* BaCaLa (P4/nmm), (100) surface, 9.8 Å film: r2SCAN meta-GGA average nearest-neighbor distance ⟨dNN⟩ 3.764 angstrom, slab thickness d between the centres of the outermost atoms 8.320 angstrom, minimum distance between any two atoms 3.390 angstrom